According to hybrid DFT (HSE06), Ti replacing Al (Ti_Al) in wurtzite AlN (charge 0, spin 1/2, about Cs symmetry, nucleus: Al with 4 N at 1.88 to 1.90 Å, 3.03 Å from the atom with the most spin, mean of 2 alike) (remark: the isotropic part lacks core polarization) has an a_iso(²⁷Al) of 16.3 MHz and a ²⁷Al anisotropic hyperfine constant b (A∥ = a + 2b) of 0.82 MHz.